First-principles data

At the ωB97M(2)//PBE0-D3(BJ) level, the gas-phase reaction PF3 → PF2 + F shows a ΔH_298K of reaction of 545.8 kJ/mol.
At the r²SCAN-D4//PBE0-D3(BJ) level, the gas-phase reaction Ta(nBu)Cl4 → TaHCl4 + C4H8 (C4H8: 1-butene) (remark: not checked against measurements) shows a ΔH_298K for the reaction of 118.4 kJ/mol.
At the r²SCAN-D4//ωB97X-D3(BJ) level, the gas-phase silylation WH2Cp2 + SiH2Cl2 → WH(SiHCl2)Cp2 + H2 (remark: not checked against measurements) shows a 298 K reaction enthalpy of -56.2 kJ/mol.
According to CCSD(T)//PBE0-D3(BJ), the gas-phase reaction SiH2(NEt2)2 + NH3 → SiH(NH2)(NEt2)2 + H2 has a ΔH_298K for the reaction of -58.9 kJ/mol.
According to r²SCAN-D4//PBE0-D3(BJ), the gas-phase reaction Al(CH3CH(CH3)O)(N(CH3)2)2 → AlH(CH3CH(CH3)O)(N(CH3)2) + CH3NCH2 (remark: not checked against measurements) has a ΔH_298K of reaction of 168.4 kJ/mol.
According to PW6B95-D3(BJ)//ωB97X-D3(BJ) (ωB97X-V for some structures), the gas-phase reaction MoOF4 + Si(NH2)4 → MoO(NHSi(NH2)3)F3 + HF (second reactant: a molecular model of an amino group; surface modeled: silicon nitride) (remark: not checked against measurements; the new group bends back onto the metal, which a surface may not allow) has a 298 K reaction enthalpy of -25.7 kJ/mol.
According to ωB97M-V//PBE0-D3(BJ), the gas-phase reaction GaCl2(O2CH) → GaHCl2 + CO2 (remark: not checked against measurements) has a ΔH_298K for the reaction of 73.8 kJ/mol, a reaction free energy at 298 K and 1 bar of 28 kJ/mol, a reaction free energy at 500 K and 1 bar of -4 kJ/mol and a reaction free energy at 700 K and 1 bar of -35 kJ/mol.
At the PBE0-D3(BJ) level, the gas-phase reaction Pt(CH3)3Cp → Pt(cyclo[CCHCHCHCH])(CH3)2 + CH4 (remark: not checked against measurements) shows a ΔH_298K of reaction of 168.2 kJ/mol and a molar reaction entropy at 298 K, 1 bar of 143 J/(mol K).